DFT results

[DFT-PBE] Sr2TiTaO6 (P4/mmm), neutral Ta interstitial, 30-atom cell, from the pure elements: defect formation enthalpy ΔHf = 8.12 eV
[DFT-PBEsol] AlGa₃N₄ (Cm, no. 8): lattice parameter along the a axis = 11.65 angstrom, lattice constant b = 3.164 angstrom, unit-cell parameter c = 5.477 angstrom, ρ = 5.445 g/cc, average nearest-neighbor distance ⟨dNN⟩ = 1.920 angstrom, avg. distance from Al to its 4 NNs = 1.903 angstrom
[r2SCAN+D4] Cd₃MgZn₂O₆(101̄0) (P31m, no. 157), 10.1 Å thick (remark: doubtful: it includes the strain energy of another functional's geometry): surface energy σ = 0.94 J/m^2
[PET-OMat-S (machine-learned potential)] ZrTiSi₂(100) (Pmn2₁, no. 31), 5.6 Å thick: surface energy σ = 1.78 J/m^2
[PBE+D3(BJ)] PdZrWS₆ (Cm, no. 8), two-dimensional crystal, 1-layer-thick film: heat of formation = -0.75 eV/atom
[r2SCAN+D3(BJ)] cassiterite (SnO₂), neutral native oxygen interstitial, supercell of 24 atoms, under tin-rich conditions (remark: doubtful: it includes the strain energy of another functional's geometry): defect formation enthalpy ΔHf = 5.30 eV
[rev-vdW-DF2] VBr₃ (R3̄, no. 148), two-dimensional crystal, 1-layer-thick film: WF = 5.66 eV
[DFT-r2SCAN] Li2F (P-3m1), (11-20) surface, 7.2 Å film: WF = 2.72 eV
[Stillinger-Weber (force field)] Cd₅S₂SeTe₂ (R3m, no. 160) (remark: without LO-TO splitting): ω_max(Γ) = 349 cm^-1
[DFT-HSE06] Hf₃ZrO₈ (Pmm2, no. 25), nitrogen at the oxygen position (site 3 of 6), 12.5% N substitution: computed ε(lowest unoccupied) − ε(highest occupied) = 0.000 eV
[DFT-PBEsol] Li₈HfO₆ (R3̄, no. 148): lattice parameter along the a axis = 5.441 angstrom, unit-cell parameter c = 15.33 angstrom, ρ = 4.181 g/cc, average nearest-neighbor distance ⟨dNN⟩ = 1.926 angstrom, avg. distance from Li to its 4 NNs = 2.012 angstrom
[RPBE] stishovite (SiO₂), (100) surface plane, 8.5 Å thick: EA = 3.91 eV [lab value: SiO2 (amorphous): electron affinity = 0.9 eV (300 K, approximate)]
[PET-OMat-S (machine-learned potential)] Fe12SnPbBi2 (P-6m2): heat of formation = 0.26 eV/atom
[DFT-PBE] SrZn3Cu2 (P6/mmm): density of states within about 0.4 eV of the Fermi energy = 0.475 states/eV per atom
[DFT-PBEsol] B₄N₃P(010) (Cm, no. 8), 5.4 Å thick: IP = 5.71 eV
[DFT-r2SCAN] vacancy-ordered double perovskite Cs₂MoCl₆(111), 6.1 Å thick: largest local spin magnetic moment μ_spin = 1.379 Bohr magnetons